Calculated properties

According to r2SCAN meta-GGA, Ni$_4$InSb [Cmcm, no. 63] has an occupation n_3d per Ni atom of 8.9, a DOS-weighted average of E − E$_F$ over occupied Ni 3d states of -1.85 eV, an occupation n_5s per In atom of 1.3, a DOS-weighted average of E − E$_F$ over occupied In 5s states of -5.69 eV, an occupation n_5p per In atom of 2.2 and a DOS-weighted average of E − E$_F$ over occupied In 5p states of -3.41 eV.
According to r2SCAN meta-GGA, Ti5Bi [Cmmm] has an elastic shear modulus of 45.0 GPa, a Young's modulus of 117 GPa, a ν of 0.31, a D$_{calc}$ of 6.68 g/cm3, an incompressibility K of 101 GPa and a universal anisotropic index of 3.5.
According to r2SCAN meta-GGA, Pd$_6$BiSb [P4/mmm, no. 123] has a worst-axis resistivity scaling figure of merit ρ$_0$ × λ of 12.7 ×10⁻¹⁶ Ω m².
At the HSE06 hybrid DFT level, MgTaTeO$_6$ [P$\bar{3}$1c, no. 163] shows a calculated smallest direct band-gap energy E$_g$,dir of 3.23 eV.
According to r2SCAN shifted to the HSE06 gap, Sr$_3$UO$_6$ [P2$_1$/c, no. 14] has a refractive index n (λ → ∞) of 1.90, an optical dielectric constant of 3.60, an index of refraction n for 589 nm light of 1.93, a zero-frequency electronic birefringence Δn(0) of 0.024, a birefringence at a wavelength of 589 nm of 0.025 and an Abbe number (ν$_d$) of 35.
According to r2SCAN meta-GGA, PdCrO$_4$ [I4$_1$md, no. 109] has a volume of 10.0 Å3/atom.
According to HSE06 hybrid DFT, BaMnAsF [P4/nmm] has a calculated smallest direct band-gap energy E$_g$,dir of 1.87 eV.
At the r2SCAN meta-GGA level, CeNi$_9$Ge$_4$ [I4/mcm, no. 140] shows a mean atoms-in-molecules (AIM) charge on Ce of 1.61 e, a mean atoms-in-molecules (AIM) charge on Ni of -0.18 e and a mean atoms-in-molecules (AIM) charge on Ge of 0.00 e.